crystal	symmetry	system	theory	remark	result
amorphous SiO2 with 4.1 OH per nm²	-	reaction O-[C4H12NSi]* + RuCp2 → O-Ru(C5H5)* + [C4H12NSi]C5H5 (RuCp2 = bis(cyclopentadienyl)ruthenium) at a full inhibitor layer of bis(dimethylamino)dimethylsilane (bound by SiMe2(NMe2)2 + H* → SiC4H12N* + C2H7N; 2.1 per nm²), 1.45 nm² cell	optB88-vdW//r2SCAN+rVV10	not checked against measurements; one patch of a glass that a learned potential made; the slab has a lower form	energy change of reaction from isolated reactants to adsorbed products 2.67 eV; energy of the separated products relative to the separated reactants 3.41 eV
amorphous InGaZnO4 of low density (5.24 g/cm³)	-	Ga atom (neighbours O at 1.83, 1.83 and 1.87 Å; H at 1.62 Å; nearest metal Ga at 3.03 Å; 1.62 Å from the defect) at an O vacancy holding one H (charge -1; as H on metal; the missing O was bonded to 2 In and 1 Ga; nearest metals Ga at 1.8 Å, In at 2.2 Å, In at 2.5 Å, Ga at 3.2 Å and In at 3.5 Å)	LAK on r2SCAN geometries	such values missed their lab check; a learned potential made the glass; metals trap two of the electrons, and in HSE06 such forms are almost never as stable as charge +1; includes a lasting rearrangement of the glass	⁷¹Ga C_Q 9.8 MHz; quadrupolar asymmetry 0.39
Ru	P63/mmc	Ru-site Se at the energy barrier top for 1/3[-12-10] shear on (10-10)	PBEsol on r2SCAN geometries	not checked against measurements	E_seg at the site nearest the fault plane, negative for binding -0.979 eV
polar orthorhombic HfO2 (space group Pca2₁)	-	(101) film, εxx = εyy = -3%	r2SCAN+rVV10	-	mean Hf charge state from Bader partitioning, positive for electron loss 2.72 e; mean O charge state from Bader partitioning, positive for electron loss -1.36 e